Co$_{4}$Al$_{3}$Fe (space group Im$\bar{3}$m) was studied in DFT-LDA, where its near-Fermi-level density of states (DOS, window half-width ≈ 0.2 eV) equals 0.494 states/eV per atom, its electron spin polarization in an energy window around E$_{F}$ equals 44.90 % and its maximum local spin moment equals 2.561 Bohr magnetons.
RuIn$_{2}$ (space group Fddd) was studied in DFT (PBEsol), where its near-Fermi-level density of states (DOS, window half-width ≈ 0.2 eV) equals 0.128 states/eV per atom, its shear modulus (VRH average) equals 54.00 GPa, its Hill Young's modulus E$_{H}$ equals 142.7 GPa, its Poisson's ratio ν$_{H}$ in the Hill approximation equals 0.322, its isotropic aggregate V$_{P}$ equals 4.492 km/s and its aggregate shear-wave velocity V$_{S}$ equals 2.303 km/s.
TaMoN2 (space group P-3m1) was studied in WC, where its near-Fermi-level density of states (DOS, window half-width ≈ 0.2 eV) equals 0.388 states/eV per atom.
zinc-blende FeN (space group F-43m) (at 3 GPa) was studied in DFT-LDA (remark: doubtful), where its near-Fermi-level density of states (DOS, window half-width ≈ 0.2 eV) equals 0.624 states/eV per atom and its Fermi-surface average of v$_{F}$ equals 3.813 10⁵ m/s.
Mg$_{6}$LuSc (space group P$\bar{6}$m2) was studied in rVV10, where its near-Fermi-level density of states (DOS, window half-width ≈ 0.2 eV) equals 0.873 states/eV per atom.
Within DFT (PBEsol), Zr$_{3}$Cu (space group Pm$\bar{3}$m) is found to have a near-Fermi-level density of states (DOS, window half-width ≈ 0.2 eV) of 1.211 states/eV per atom and a Fermi-surface average of v$_{F}$ of 3.013 10⁵ m/s.
Within revPBE, tantalum carbide (space group P6$_{3}$/mmc) is found to have a near-Fermi-level density of states (DOS, window half-width ≈ 0.2 eV) of 0.424 states/eV per atom and a Fermi-surface average of v$_{F}$ of 6.251 10⁵ m/s.
CdSiN2 (space group P-6m2) was studied in DFT (PBE), where its near-Fermi-level density of states (DOS, window half-width ≈ 0.2 eV) equals 0.463 states/eV per atom and its Fermi-surface average of v$_{F}$ equals 3.908 10⁵ m/s.
Within optB88-vdW, Si3CGe2 (space group P3m1) (+2% biaxial strain in the (0001) plane) (remark: doubtful) is found to have a near-Fermi-level density of states (DOS, window half-width ≈ 0.2 eV) of 0.088 states/eV per atom.
Ba$_{2}$NbTiO$_{6}$ (space group P4/mmm) was studied in DFT-LDA, where its near-Fermi-level density of states (DOS, window half-width ≈ 0.2 eV) equals 0.202 states/eV per atom.
A sheet of tantalum diselenide was studied in DFT (PBE), where its near-Fermi-level density of states (DOS, window half-width ≈ 0.2 eV) equals 0.791 states/eV per atom.
Within DFT-LDA, hexagonal WNbTe₄ (space group No. 187) (-1% biaxial strain in the (0001) plane) is found to have a near-Fermi-level density of states (DOS, window half-width ≈ 0.2 eV) of 0.585 states/eV per atom.